We ran rev-vdW-DF2 on CC(C)CHCHCC adsorbed on Ru(10-15) and found that its minimum adsorbate–surface C–Ru distance is 1.98 Å, its max. C-C bond length (adsorbate) is 1.48 Å and its adsorbate C–H bond length is 1.10 Å.